Simulation summary

* clean β-Si3N4(10-10) slab, C atom (in C3H9Si; bonded to 3 H and Si; C-Si 1.88 Å) of reacted SiMe3Cl (split into C3H9Si (on N) and Cl (on Si)), adsorbed at a surface density of 0.76 × 10¹⁴ per cm²: HSE06 ΔSCF on r2SCAN+rVV10 geometries (remark: its lab check passed, but had no case like this; other products may be lower) C 1s core ionization energy (relative to the vacuum level of the surface with no adsorbate, calibrated using one experimental peak) 289.58 eV
* hydroxylated (-111) face of monoclinic-phase HfO2 bearing 2.3 terminal and 2.3 bridging OH groups per square nanometer, C atom (bonded to 3 H and Al) of intact adsorbed AlHMe2, adsorbed at a surface density of 0.76 × 10¹⁴ per cm²: HSE06 ΔSCF on r2SCAN+rVV10 geometries (remark: its lab check passed, but had no case like this; a bond of the surface opens) C 1s core ionization energy (relative to the vacuum level of the surface with no adsorbate, calibrated using one experimental peak) 287.80 eV
* Si(100)-(2×1) slab with one NH2 at the same end of every dimer in a row and one H at the opposite end, C atom (bonded to 3 H and N; one of 8 alike) of intact adsorbed Zr(NMe2)4, adsorbed at a surface density of 0.85 × 10¹⁴ per cm²: HSE06 ΔSCF on r2SCAN+rVV10 geometries (remark: its lab check passed, but had no case like this) C 1s core ionization energy (relative to the vacuum level of the surface with no adsorbate, calibrated using one experimental peak) 289.71 eV
* low-cristobalite SiO2 (101) facet terminated by single silanols at 4.9/nm², C atom (in C8H17N2Ni; bonded to 3 H and C; 1.1 Å above the adsorbate-free surface's top heavy atom) of the adsorbed product of the step O-H* + Ni(iPr-amd)2 → O-Ni(iPr-amd)* + HiPr-amd (iPr-amd = N,N'-diisopropylacetamidinato), adsorbed at a surface density of 0.61 × 10¹⁴ per cm²: HSE06 ΔSCF on r2SCAN+rVV10 geometries (remark: its lab check passed, but had no case like this; the product may have lower forms) C 1s core ionization energy (relative to the vacuum level of the surface with no adsorbate, calibrated using one experimental peak) 289.88 eV